Computed values

Y₂Au₂Zn₂Hg (space group C2/m) by r²SCAN => mean distance from Zn to its 5 nearest neighbours 2.649 Å, mean distance from Hg to its 5 nearest neighbours 2.914 Å